Crystal	Space group	Functional	Calculated onset above band gap [eV]	Onset of direct absorption at 10 per μm [eV]	Direct absorption at 589 nm [per μm]	Efficiency of an ideal solar cell 0.5 μm thick by direct absorption [%]
CeAgOTe	#129	r²SCAN shifted to the HSE06 gap	0.03	3.77	0.00	13.0
MnPd2F8	#15	r²SCAN+U shifted to the HSE06 gap	0.14	2.34	0.00	16.3